DFT results

formula, symmetry, case, method, remark, result
gas-phase dissociation WMe⁺ → W⁺ + CH3, -, -, ωB97M-V//ωB97X-D3(BJ), not checked against measurements, reaction energy for dissociation at 0 K 2.99 eV
wurtzite GaN with Sc on 8.33% of the cation sites, -, "(0001) film at -3% biaxial strain, one quasi-random Ga44Sc4N48 cell, lowest unconstrained path found for polarization reversal in 48 formula units", PBEsol, not checked against measurements, "energy barrier to polarisation reversal, ΔEb 115.0 meV per formula unit"
NbAl₃, #139, "(103) surface plane, outer planes as cut: Nb/Al/Al/Al at depths of 0.0/0.6/1.2/1.7 Å, axes: 3.8 × 3.8 × 8.6 Å", RPBE//rev-vdW-DF2, not checked against measurements, work function 3.39 eV
"amorphous multicomponent oxide with In, Ga and Zn cations in a mole ratio of 1:1:4", -, "O atom (bonded to 3 In and 1 Zn; 3.89 Å from the defect) at interstitial H (charge +1; as a hydroxyl; nearest metals Zn at 2.5 Å, In at 2.6 Å, Ga at 2.7 Å, In at 2.8 Å and Zn at 2.9 Å)", r2SCAN, "not checked against measurements; a learned potential made the glass; without the cell's charged background, about 0.2 eV higher per unit of positive charge; with the core hole its sign may differ", initial-state O 1s core-level shift (CLS) from the mean O binding energy in the defect-free film 0.06 eV; defect-induced initial-state shift in the O 1s binding energy of the same atom 0.05 eV
Ga2O3, C2/m, "β-gallia-type structure, axes b < c < a, β = 104°, in tension along [10-1], other stresses relaxed", RPBE, not checked against measurements; in r2SCAN an instability sets in before the peak, engineering strain corresponding to the ideal tensile strength 7.5 %
fourth transition state in the aqueous cleavage of the Si-Si bond of SiH2F-SiH3 (a cluster model of silicon) by F⁻, -, "3 further explicit waters, etchant at 1 mol/L, associative path; at this point: 2 H transfers", ωB97M-V/SMD//B3LYP-D4, -, partial charge on the central Si from IAO population analysis 1.47 e; partial charge on the leaving silicon from intrinsic atomic orbital analysis -0.20 e
"methylated amorphous SiO2 (a model of SiOCH), with 2.8 Si-CH3 and 1.4 OH per nm²", -, "reaction Ru(tmm)(CO)3 → Ru(tmm)(CO)2* + CO (Ru(tmm)(CO)3 = tricarbonyl(trimethylenemethane)ruthenium) at a full inhibitor layer of HCOOH (bound by HCOOH + OH* → CHO2* + H2O; 1.4 per nm²), 1.45 nm² cell", HSE06-D3(BJ)//r2SCAN+rVV10, not checked against measurements; one patch of a glass that a learned potential made; the slab may have a lower form, reaction energy from the separated reactants to the adsorbed products 0.84 eV; E(separated products) − E(separated reactants) 1.09 eV
O at the asymmetric 35.4° grain boundary (1 -4 1)/(-11 -4 5) (Σ27) in bcc Mo, -, "lowest arrangement found, 6.33 solute atoms per nm²", r2SCAN, the solute changed the boundary's structure, shortest O–Mo interatomic distance 1.94 angstrom; average Bader partial charge on solute oxygen atoms -1.17 e; mean atomic volume of the O solutes from Voronoi tessellation 12.2 Å³
low-density non-crystalline InGaZnO₄ (mass density 5.24 g/cm³), -, "O atom (bonded to 4 In at 2.14 to 2.31 Å), defect-free, quenched sample 6", LAK on r2SCAN geometries, such values missed their lab check; a learned potential made the glass, ¹⁷O quadrupolar coupling constant C_Q 2.90 MHz
amorphous oxide of In and Zn in the atomic ratio 1:1, -, "Zn atom (neighbours O at 1.92, 1.94, 2.06 and 2.24 Å; nearest metal Zn at 3.12 Å; 1.92 Å from the defect) at an O vacancy (charge +2; the missing O was bonded to 1 In and 3 Zn; nearest metals Zn at 1.9 Å, In at 2.1 Å, Zn at 2.2 Å, Zn at 3.1 Å and Zn at 3.2 Å)", HSE06 ΔSCF on r2SCAN geometries, "not checked against measurements; a learned potential made the glass; without the cell's charged background, about 0.2 eV higher per unit of positive charge", ΔEB(Zn 2p) with respect to the pristine-film Zn average 0.67 eV
hydroxylated m-ZrO₂(1̄11) slab with 4.5 bridge-bonded OH per nm² of surface, -, "O atom (in C5H9O2; bonded to C, and to Zr of the surface; accepting an H bond from O; one of 2 alike) of reacted tBuCOOH (split into C5H9O2 (on Zr) and H (on O)), coverage 0.75 per nm²", r2SCAN ΔSCF on r2SCAN+rVV10 geometries, "its lab check passed, but had no case like this; other products may be lower", "O 1s binding energy (referenced to the vacuum level of the adsorbate-free surface, calibrated to one measured line) 536.49 eV; EB(O 1s) − EB(substrate O 1s) 1.83 eV; O 1s initial-state shift vs. the substrate line 0.79 eV; screening component of the substrate-referenced oxygen 1s binding-energy shift 1.04 eV"
an isolated pair of neutral Hf and Bi atoms, -, "lowest electronic state found, relative to the separate atoms", scalar-relativistic PBE0, "not checked against measurements; lacks spin-orbit coupling, which matters here", potential energy of interaction with the atoms 1.2 Å apart 147.6 eV; potential energy of interaction with the atoms 1.3 Å apart 98.22 eV; potential energy of interaction with the atoms 1.4 Å apart 65.84 eV; potential energy of interaction with the atoms 1.5 Å apart 44.17 eV; potential energy of interaction with the atoms 1.6 Å apart 29.39 eV; potential energy of interaction with the atoms 1.8 Å apart 12.14 eV
"freestanding HfO₂ membrane with (112) faces and 8 cation layers, derived from the tetragonal P42/nmc polymorph", -, "indexed on a 3.6 × 3.6 × 5.2 Å cell, with 3 H2O taken up on each face per 36 Å² cell", PBEsol on r2SCAN+rVV10 geometries, not checked against measurements; it may have no barrier to the lower form; only metastable, E_rel w.r.t. monoclinic P21/c bulk and H₂O(g) at 0 K 69.9 meV per cation
gaseous NiHI, -, name: hydridoiodonickel, binary-encounter-Bethe (BEB) theory on Hartree-Fock orbitals with an ωB97M-V threshold, not checked against measurements; Hartree-Fock's electronic state may differ from DFT's, total electron-impact ionization cross section Q_ion(10 eV) 0.205 Å²; total electron-impact ionization cross section Q_ion(12 eV) 1.25 Å²; total electron-impact ionization cross section Q_ion(15 eV) 3.01 Å²; total electron-impact ionization cross section Q_ion(20 eV) 5.21 Å²; total electron-impact ionization cross section Q_ion(30 eV) 7.65 Å²; total electron-impact ionization cross section Q_ion(50 eV) 9.03 Å²
tetragonal PbTiO₃(001) film (space group P4mm) between two short-circuited SrO-terminated SrRuO₃(001) electrodes, -, "17 cation planes thick, ending in TiO2, cubic perovskite SrRuO3 strained to fit the film, abrupt single-domain model, with Zr in place of all the outermost cations at its top interface, polarized away from the top interface", LDA on r2SCAN+rVV10 geometries, "not checked against measurements; sensitive to spin; carriers spilled into the film in r2SCAN+rVV10, so barriers and fields reflect a pinned band edge, not the interface", out-of-plane electric field in the film (negative when opposite to the polarization) -3.1 MV/cm
RhZn, #221, -, r2SCAN, not checked against measurements, "areal ballistic conductance for transport normal to the (001) plane 1.04 ×10¹⁵ S/m²; areal ballistic conductance for transport normal to the (110) plane 1.01 ×10¹⁵ S/m²; areal ballistic conductance for transport normal to the (111) plane 1.01 ×10¹⁵ S/m²; ballistic conductance per area, mean over all planes 1.02 ×10¹⁵ S/m²"
clean W(110) surface, -, "(tert-butylimido)tris(dimethylamido)tantalum adsorbed on a full inhibitor layer of aniline (bound by aniline → C6H6N* + ½ H2; 2.0 per nm²), 1.48 nm² cell", transition-state theory on r2SCAN+rVV10, not checked against measurements; with estimated vibrations, "Ea(molecular desorption, 250 °C) in the Arrhenius rate law 1.03 eV; log10 of the pre-exponential for desorption of the adsorbed molecule without reaction, in s⁻¹, at 250 °C 19.8; log10 of the molecular desorption rate constant in s⁻¹ at 150 °C 7.5; log10 of the molecular desorption rate constant in s⁻¹ at 250 °C 9.8; log10 of the molecular desorption rate constant in s⁻¹ at 350 °C 11.4"
selenium–hafnium neutral-atom pair in isolation, -, "lowest electronic state found, head-on collision, by centre-of-mass energy", scalar-relativistic CCSD(T), not checked against measurements, turning-point distance for a collision energy of 1000 eV 0.671 angstrom
Ru self-diffusion along the coincidence interface of Ru(0001) with two sheets of graphene, -, "matched at 13:16 surface cells, rotated by 13.9°, graphene strained by -1% and -1%", rev-vdW-DF2, the same calculation in r2SCAN missed its lab check; an idealized interface; not relaxed in its magnetic state, "activation enthalpy of diffusion in the [21̄1̄0] direction, including any defect formation enthalpy 3.06 eV; activation enthalpy of diffusion in the [011̄0] direction, including any defect formation enthalpy 3.06 eV; activation energy in the easiest direction minus the bulk value -2.20 eV"
"amorphous multicomponent oxide with In, Ga and Zn cations in a mole ratio of 10:1:1", -, "O atom (bonded to 2 In and 1 Ga; 3.18 Å from the defect) at an O vacancy (charge 0; the missing O was bonded to 3 In; nearest metals In at 1.4 Å, In at 2.1 Å, In at 2.2 Å, In at 3.2 Å and In at 3.6 Å)", LAK on r2SCAN geometries, such values missed their lab check; a learned potential made the glass, ¹⁷O quadrupolar coupling constant C_Q 3.87 MHz
gaseous ZrCpCl2⁻, -, "triplet, anion of: dichloro(cyclopentadienyl)zirconium", ωB97X-D3(BJ), a ground state's spin is unsure, shortest center-to-ligand Zr-C distance 2.413 angstrom; longest Zr–C distance from the central atom to a ligand 2.499 angstrom; shortest center-to-ligand Zr-Cl distance 2.484 angstrom; longest Zr–Cl distance from the central atom to a ligand 2.496 angstrom; ∠Cl–Zr–Cl 108 °; narrowest Cl-Zr-Cp angle 122 °
O diffusion along the coincidence interface of Cu(111) with Ta-terminated WC-type TaN(0001), -, "matched at 4:3 surface cells, rotated by 30°, TaN strained by -0.6% and -0.6%", RPBE, the same calculation in r2SCAN missed its lab check; an idealized interface, "relative energy of substitutional O, referenced to the most stable O state there 0.00 eV; excess energy of O on an interstitial site over the most favorable O configuration there 0.07 eV"
wurtzite GaN, P63mc, "Pt on Ga's site, net spin 2 μB at charge -1 and 1 μB at charge -2", HSE06 + one-dimensional multiphonon theory, "the carrier changes its orbital on the way; such values missed their lab check badly, and real capture can be far faster", "direct multiphonon electron capture cross-section at 300 K, charge state -1 7.2e-19 cm²; direct multiphonon electron capture cross-section at 150 K, charge state -1 7.9e-21 cm²; direct multiphonon electron capture cross-section at 450 K, charge state -1 4e-18 cm²; electron trapping coefficient at 300 K via direct multiphonon emission, trap charge state -1 prior to capture 1.9e-11 cm³/s; Ea of the electron capture cross section around 300 K, defect initially in charge state -1 0.13 eV"
substitutional C at the Al site 5.5 Å below the Al-terminated γ-TiAl(110) surface, -, "indices of the four-atom cell, C relaxes off the site", RPBE on rescaled rev-vdW-DF2 geometries, the same calculation in rev-vdW-DF2 missed its lab check on pure metals, "substitutional defect formation energy (μ_C from gaseous CH₄ minus 2 H₂, μ_Al from bulk solid Al) 3.38 eV"
dimethylamine (DMA) on clean Cu(111), -, "coverage 1.14 per nm², intact", rev-vdW-DF2, the same calculation in r2SCAN+rVV10 missed its lab check, adsorption energy E_ads (negative = exothermic) -0.87 eV
gaseous SiH3(iPr-amd), -, "name: (N,N'-diisopropylacetamidinato)silane", ωB97X-D3(BJ), -, zero-point energy EZP 7.422 eV
surface reaction HCl(ads) → Cl(ads) + H(ads) on Al-terminated Al₃Ti(110), -, -, harmonic transition-state theory on optB88-vdW//rev-vdW-DF2, the same calculation in rev-vdW-DF2 missed its lab check on barriers, "log10(k1/s⁻¹), forward step, T = 200 °C 10.7; log10(k1/s⁻¹), forward step, T = 300 °C 10.9; log10(k1/s⁻¹), forward step, T = 400 °C 11.0; log10(k_rev/s⁻¹) at 300 °C, per site at unit coverages 0.6; log10 of the reaction probability per incident gas molecule at 300 °C -0.6"
Sc₃PbC, #221, r2SCAN structure, PBEsol, -, ⟨vF⟩ 3.40 ×10⁵ m/s
a-HfO₂/a-In₃GaZn₂O₈ stack, -, Hf atom (bonded to 6 O at 2.00 to 2.23 Å; 0.1 Å into the amorphous HfO2 from the interface) in a stack, HSE06 ΔSCF, atoms' shifts narrowly missed their lab check; one small model of the interface; the frozen core made Hf's shifts 21% too large in test molecules, core-level shift (CLS) of Hf 4f from its mean binding energy at interior sites of the amorphous HfO₂ -0.14 eV
rutile TiO2, P42/mnm, "Ga on Ti's site, charge +1, spin 1, about Cs symmetry", DD-PBE0 on HSE06 geometries, -, total gallium spin population -0.01 electrons; total oxygen spin population 2.13 electrons; total titanium spin population -0.12 electrons
hydroxylated (111) surface of bixbyite-type In₂O₃ with a bridging OH coverage of 3.4 nm⁻², -, "Cl atom (in Cl3Hf; bonded to Hf; one of 3 alike) of the adsorbed product of the step O-H* + HfCl4 → O-HfCl3* + HCl, coverage 0.56 per nm²", PBEsol ΔSCF on r2SCAN+rVV10 geometries, "its lab check passed, but had no case like this; the product may have lower forms", "Cl 2p3/2 binding energy (referenced to the vacuum level of the adsorbate-free surface, calibrated to one measured line) 203.11 eV"
"thermal-mode ALD Ru on Ru(0001) (precursor: RuO₄, co-reactant: CH₃OH)", -, "doses: 10 Pa for 2 s then 100 Pa for 10 s, with 5 s purges", a mean-field microkinetic model on optB88-vdW//rev-vdW-DF2 (worse than guessing on published processes), "this model missed its lab check; no growth of Ru, with solid RuO2 favoured; that may be false, as this functional puts deposition too far uphill", net number of Ru atoms deposited per unit area per cycle at 200 °C 0.00 atoms/nm²; net number of Ru atoms deposited per unit area per cycle at 300 °C 0.00 atoms/nm²; net number of Ru atoms deposited per unit area per cycle at 400 °C 0.013 atoms/nm²